Calculated properties

| compound | space group | method | result |
|---|---|---|---|
| monoclinic CrAlGa2S6 | C2/c, #15 | r2SCAN | r.m.s. amplitude of vibration of chromium parallel to the a axis at 298 K 0.077 Å; root mean square displacement (RMSD) of Cr along the crystallographic b axis at 298 K 0.072 Å; rms thermal displacement of Cr atoms parallel to c at 298 K 0.070 Å; r.m.s. amplitude of vibration of sulfur parallel to the a axis at 298 K 0.098 Å; root mean square displacement (RMSD) of S along the crystallographic b axis at 298 K 0.087 Å; rms thermal displacement of S atoms parallel to c at 298 K 0.081 Å |
| trigonal FeSn2C6N6 | P-3, #147 | r²SCAN+rVV10 | rms thermal displacement of N atoms parallel to c at 298 K 0.152 Å; √⟨u_⊥c²⟩ of N at 298 K 0.141 Å |
| omeiite (OsAs2) | - | r2SCAN | r.m.s. amplitude of vibration of osmium parallel to the a axis at 298 K 0.049 Å; root mean square displacement (RMSD) of Os along the crystallographic b axis at 298 K 0.047 Å; rms thermal displacement of Os atoms parallel to c at 298 K 0.048 Å; r.m.s. amplitude of vibration of arsenic parallel to the a axis at 298 K 0.054 Å; root mean square displacement (RMSD) of As along the crystallographic b axis at 298 K 0.055 Å; rms thermal displacement of As atoms parallel to c at 298 K 0.060 Å |
| orthorhombic cesium tetrabromocuprate | Pnma, #62 | r²SCAN+rVV10 | r.m.s. amplitude of vibration of bromine parallel to the a axis at 298 K 0.190 Å; root mean square displacement (RMSD) of Br along the crystallographic b axis at 298 K 0.222 Å; rms thermal displacement of Br atoms parallel to c at 298 K 0.222 Å |
| orthorhombic PdZnCuO4 | Imma, #74 | r2SCAN | r.m.s. amplitude of vibration of copper parallel to the a axis at 298 K 0.073 Å; root mean square displacement (RMSD) of Cu along the crystallographic b axis at 298 K 0.069 Å; rms thermal displacement of Cu atoms parallel to c at 298 K 0.082 Å; r.m.s. amplitude of vibration of zinc parallel to the a axis at 298 K 0.081 Å; root mean square displacement (RMSD) of Zn along the crystallographic b axis at 298 K 0.075 Å; rms thermal displacement of Zn atoms parallel to c at 298 K 0.077 Å |
| CaPbMnCl6 | P-31c | r²SCAN+U+rVV10 | rms thermal displacement of Cl atoms parallel to c at 298 K 0.180 Å; √⟨u_⊥c²⟩ of Cl at 298 K 0.160 Å |
| monoclinic nickel formate dihydrate | P2_1/c, #14 | r²SCAN+U+rVV10 | r.m.s. amplitude of vibration of carbon parallel to the a axis at 298 K 0.121 Å; root mean square displacement (RMSD) of C along the crystallographic b axis at 298 K 0.125 Å; rms thermal displacement of C atoms parallel to c at 298 K 0.133 Å; r.m.s. amplitude of vibration of oxygen parallel to the a axis at 298 K 0.122 Å; root mean square displacement (RMSD) of O along the crystallographic b axis at 298 K 0.144 Å; rms thermal displacement of O atoms parallel to c at 298 K 0.132 Å |
| monoclinic Cr5CsSe8 | C2/m, #12 | r2SCAN | r.m.s. amplitude of vibration of selenium parallel to the a axis at 298 K 0.086 Å; root mean square displacement (RMSD) of Se along the crystallographic b axis at 298 K 0.082 Å; rms thermal displacement of Se atoms parallel to c at 298 K 0.089 Å |
| monoclinic Ba3Bi2P4O16 | C2/c, #15 | r2SCAN | r.m.s. amplitude of vibration of phosphorus parallel to the a axis at 298 K 0.097 Å; root mean square displacement (RMSD) of P along the crystallographic b axis at 298 K 0.081 Å; rms thermal displacement of P atoms parallel to c at 298 K 0.086 Å; r.m.s. amplitude of vibration of oxygen parallel to the a axis at 298 K 0.127 Å; root mean square displacement (RMSD) of O along the crystallographic b axis at 298 K 0.111 Å; rms thermal displacement of O atoms parallel to c at 298 K 0.121 Å |
| trigonal RbFeS2O8 | P-3, #147 | r²SCAN+U | rms thermal displacement of O atoms parallel to c at 298 K 0.130 Å; √⟨u_⊥c²⟩ of O at 298 K 0.109 Å |
| Cu3NbSeS3 | R3m | r2SCAN | rms thermal displacement of S atoms parallel to c at 298 K 0.101 Å; √⟨u_⊥c²⟩ of S at 298 K 0.097 Å |
| Ti6CO2 | P-31m | r2SCAN | rms thermal displacement of Ti atoms parallel to c at 298 K 0.067 Å; √⟨u_⊥c²⟩ of Ti at 298 K 0.068 Å; rms thermal displacement of C atoms parallel to c at 298 K 0.067 Å; √⟨u_⊥c²⟩ of C at 298 K 0.075 Å; rms thermal displacement of O atoms parallel to c at 298 K 0.068 Å; √⟨u_⊥c²⟩ of O at 298 K 0.071 Å |
| trigonal SnGaBaH | P3m1, #156 | r2SCAN | rms thermal displacement of H atoms parallel to c at 298 K 0.155 Å; √⟨u_⊥c²⟩ of H at 298 K 0.166 Å |
| tetragonal In2MgGeN4 | I-42m, #121 | r2SCAN | rms thermal displacement of N atoms parallel to c at 298 K 0.074 Å; √⟨u_⊥c²⟩ of N at 298 K 0.070 Å |
| tetragonal IrAl2O6 | P4_2/mnm, #136 | r2SCAN | rms thermal displacement of Al atoms parallel to c at 298 K 0.054 Å; √⟨u_⊥c²⟩ of Al at 298 K 0.060 Å; rms thermal displacement of Ir atoms parallel to c at 298 K 0.041 Å; √⟨u_⊥c²⟩ of Ir at 298 K 0.044 Å; rms thermal displacement of O atoms parallel to c at 298 K 0.059 Å; √⟨u_⊥c²⟩ of O at 298 K 0.065 Å |
| rhombohedral BiLi6KO6 | R-3m, #166 | r2SCAN | rms thermal displacement of K atoms parallel to c at 298 K 0.151 Å; √⟨u_⊥c²⟩ of K at 298 K 0.126 Å; rms thermal displacement of Li atoms parallel to c at 298 K 0.094 Å; √⟨u_⊥c²⟩ of Li at 298 K 0.102 Å; rms thermal displacement of Bi atoms parallel to c at 298 K 0.059 Å; √⟨u_⊥c²⟩ of Bi at 298 K 0.065 Å |
| monoclinic hafnium tetrafluoride | C2/c, #15 | r2SCAN | r.m.s. amplitude of vibration of hafnium parallel to the a axis at 298 K 0.051 Å; root mean square displacement (RMSD) of Hf along the crystallographic b axis at 298 K 0.050 Å; rms thermal displacement of Hf atoms parallel to c at 298 K 0.051 Å; r.m.s. amplitude of vibration of fluorine parallel to the a axis at 298 K 0.102 Å; root mean square displacement (RMSD) of F along the crystallographic b axis at 298 K 0.099 Å; rms thermal displacement of F atoms parallel to c at 298 K 0.098 Å |
| tetragonal ordered CdSn0.5Si0.5As2 | I-42m, #121 | r²SCAN+rVV10 | rms thermal displacement of Cd atoms parallel to c at 298 K 0.130 Å; √⟨u_⊥c²⟩ of Cd at 298 K 0.134 Å; rms thermal displacement of Sn atoms parallel to c at 298 K 0.111 Å; √⟨u_⊥c²⟩ of Sn at 298 K 0.101 Å; rms thermal displacement of Si atoms parallel to c at 298 K 0.098 Å; √⟨u_⊥c²⟩ of Si at 298 K 0.095 Å |
| orthorhombic NiB4O7 | Cmcm, #63 | r²SCAN+U | r.m.s. amplitude of vibration of nickel parallel to the a axis at 298 K 0.056 Å; root mean square displacement (RMSD) of Ni along the crystallographic b axis at 298 K 0.067 Å; rms thermal displacement of Ni atoms parallel to c at 298 K 0.052 Å; r.m.s. amplitude of vibration of boron parallel to the a axis at 298 K 0.056 Å; root mean square displacement (RMSD) of B along the crystallographic b axis at 298 K 0.057 Å; rms thermal displacement of B atoms parallel to c at 298 K 0.056 Å |
| orthorhombic ScYS3 | Pnma, #62 | r2SCAN | r.m.s. amplitude of vibration of yttrium parallel to the a axis at 298 K 0.080 Å; root mean square displacement (RMSD) of Y along the crystallographic b axis at 298 K 0.123 Å; rms thermal displacement of Y atoms parallel to c at 298 K 0.099 Å; r.m.s. amplitude of vibration of scandium parallel to the a axis at 298 K 0.082 Å; root mean square displacement (RMSD) of Sc along the crystallographic b axis at 298 K 0.087 Å; rms thermal displacement of Sc atoms parallel to c at 298 K 0.091 Å |
| hexagonal Y6Sr2BaO12 | P-6, #174 | r2SCAN | rms thermal displacement of O atoms parallel to c at 298 K 0.075 Å; √⟨u_⊥c²⟩ of O at 298 K 0.093 Å |
| tetragonal AlIn2As3 | I-4m2, #119 | r²SCAN+rVV10 | rms thermal displacement of In atoms parallel to c at 298 K 0.106 Å; √⟨u_⊥c²⟩ of In at 298 K 0.106 Å; rms thermal displacement of Al atoms parallel to c at 298 K 0.099 Å; √⟨u_⊥c²⟩ of Al at 298 K 0.098 Å; rms thermal displacement of As atoms parallel to c at 298 K 0.096 Å; √⟨u_⊥c²⟩ of As at 298 K 0.096 Å |
| marcasite-type ruthenium diarsenide | Pnnm, #58 | r2SCAN | r.m.s. amplitude of vibration of ruthenium parallel to the a axis at 298 K 0.053 Å; root mean square displacement (RMSD) of Ru along the crystallographic b axis at 298 K 0.051 Å; rms thermal displacement of Ru atoms parallel to c at 298 K 0.050 Å; r.m.s. amplitude of vibration of arsenic parallel to the a axis at 298 K 0.056 Å; root mean square displacement (RMSD) of As along the crystallographic b axis at 298 K 0.058 Å; rms thermal displacement of As atoms parallel to c at 298 K 0.063 Å |
| rhombohedral ZnGdPO | R-3m, #166 | r2SCAN | rms thermal displacement of Gd atoms parallel to c at 298 K 0.068 Å; √⟨u_⊥c²⟩ of Gd at 298 K 0.068 Å; rms thermal displacement of Zn atoms parallel to c at 298 K 0.099 Å; √⟨u_⊥c²⟩ of Zn at 298 K 0.089 Å; rms thermal displacement of P atoms parallel to c at 298 K 0.076 Å; √⟨u_⊥c²⟩ of P at 298 K 0.079 Å |
| tetragonal VCu2AgSe4 | P-42m, #111 | r2SCAN | rms thermal displacement of Se atoms parallel to c at 298 K 0.118 Å; √⟨u_⊥c²⟩ of Se at 298 K 0.112 Å |
| SrCaAg2P2 | P-3m1 | r2SCAN | rms thermal displacement of P atoms parallel to c at 298 K 0.127 Å; √⟨u_⊥c²⟩ of P at 298 K 0.085 Å |
| monoclinic strontium sulfate | P2_1/c, #14 | r2SCAN | r.m.s. amplitude of vibration of strontium parallel to the a axis at 298 K 0.090 Å; root mean square displacement (RMSD) of Sr along the crystallographic b axis at 298 K 0.088 Å; rms thermal displacement of Sr atoms parallel to c at 298 K 0.087 Å; r.m.s. amplitude of vibration of sulfur parallel to the a axis at 298 K 0.080 Å; root mean square displacement (RMSD) of S along the crystallographic b axis at 298 K 0.081 Å; rms thermal displacement of S atoms parallel to c at 298 K 0.080 Å |
| YIrSi | Pnma | r2SCAN | r.m.s. amplitude of vibration of yttrium parallel to the a axis at 298 K 0.070 Å; root mean square displacement (RMSD) of Y along the crystallographic b axis at 298 K 0.072 Å; rms thermal displacement of Y atoms parallel to c at 298 K 0.069 Å; r.m.s. amplitude of vibration of iridium parallel to the a axis at 298 K 0.065 Å; root mean square displacement (RMSD) of Ir along the crystallographic b axis at 298 K 0.064 Å; rms thermal displacement of Ir atoms parallel to c at 298 K 0.069 Å |
| monoclinic C4H8Cl2NpO3 | C2/c, #15 | r²SCAN+rVV10 | r.m.s. amplitude of vibration of chlorine parallel to the a axis at 298 K 0.245 Å; root mean square displacement (RMSD) of Cl along the crystallographic b axis at 298 K 0.137 Å; rms thermal displacement of Cl atoms parallel to c at 298 K 0.117 Å |
| tetragonal Cd2BaGe2 | I4/mmm, #139 | r2SCAN | rms thermal displacement of Ba atoms parallel to c at 298 K 0.118 Å; √⟨u_⊥c²⟩ of Ba at 298 K 0.106 Å; rms thermal displacement of Cd atoms parallel to c at 298 K 0.117 Å; √⟨u_⊥c²⟩ of Cd at 298 K 0.123 Å; rms thermal displacement of Ge atoms parallel to c at 298 K 0.099 Å; √⟨u_⊥c²⟩ of Ge at 298 K 0.117 Å |
| β-NaFeO2-type magnesium silicon nitride | - | r2SCAN | r.m.s. amplitude of vibration of magnesium parallel to the a axis at 298 K 0.068 Å; root mean square displacement (RMSD) of Mg along the crystallographic b axis at 298 K 0.064 Å; rms thermal displacement of Mg atoms parallel to c at 298 K 0.074 Å; r.m.s. amplitude of vibration of silicon parallel to the a axis at 298 K 0.052 Å; root mean square displacement (RMSD) of Si along the crystallographic b axis at 298 K 0.052 Å; rms thermal displacement of Si atoms parallel to c at 298 K 0.052 Å |
| BeSe | P42/mnm | r2SCAN | rms thermal displacement of Be atoms parallel to c at 298 K 0.091 Å; √⟨u_⊥c²⟩ of Be at 298 K 0.099 Å; rms thermal displacement of Se atoms parallel to c at 298 K 0.077 Å; √⟨u_⊥c²⟩ of Se at 298 K 0.084 Å |